Calculated properties

Cs2AuH5 in I4mm | optB88-vdW | electron effective mass 0.72 m0
trigonal CdLaAu2Zn2 in P-3m1 | SevenNet-l3i5 (machine-learned potential) | lowest zone-centre optic mode frequency (negative when imaginary) 35.81 cm^-1
Ba2AuO2I in R-3m | HSE03 | calculated band gap 3.22 eV
tetragonal ordered In0.2Al0.8P0.2Sb0.8 in I-4, at 1.5 GPa | r2SCAN | calculated band gap 1.47 eV
L21 ZrCo2Ga, +2% biaxial strain in the (001) plane | PBEsol+SOC | net magnetic moment μ 0.24 μB/atom
orthorhombic Y3GaO6 in Cmc2_1, +2% biaxial strain in the (001) plane | r2SCAN (remark: doubtful) | orientationally averaged effective hole mass (harmonic average) 1.743 m0
hexagonal AlBN2 in P-6m2 | r²SCAN+rVV10 | density 2.236 g/cc | mean nearest-neighbour distance 1.651 Å | lattice constant a 2.860 Å | average Al-site bond length (3 nearest neighbors) 1.651 Å
CsAgO in I4/mmm | CAM-B3LYP | bulk elastic modulus 24 GPa
trigonal Mo2ReS4Se2 in P3m1 | r²SCAN+D3(BJ) | calculated band gap 0.00 eV
FeBr3 in R-3, at 1 GPa | r²SCAN+rVV10 | calculated minimum direct band gap 1.111 eV
trigonal Ba3Au2Zn2P4 in P-3m1, at 8 GPa | AM05 | density of states N(E) averaged over approximately EF ± 0.4 eV 0.182 states/eV per atom
orthorhombic Ti5Ga in Cmmm | r²SCAN+SOC | density of states N(E) averaged over approximately EF ± 0.2 eV 1.187 states/eV per atom
tetragonal In2Sc3Ga2N7 in I4mm | PBEsol (remark: doubtful: the gap is so narrow that the bands may be crossed or inverted) | calculated minimum direct band gap 0.369 eV
MoFe4Au in F-43m | PBEsol (remark: doubtful) | formation energy 0.02 eV per atom
SrCo2B2 in Fddd | PET-OMat-S (machine-learned potential) | arithmetic mean of the Voigt and Reuss shear moduli 62.45 GPa | E_Hill 162.3 GPa | ν (Hill average) 0.300 | longitudinal sound speed in the polycrystalline material 6.147 km/s | polycrystalline transverse sound velocity 3.288 km/s | Debye temperature ΘD from the average sound velocity 464.3 K
orthorhombic Ag3CuRu2 in Amm2, -0.75% biaxial strain in the (001) plane | LDA | net magnetic moment μ 0.00 μB/atom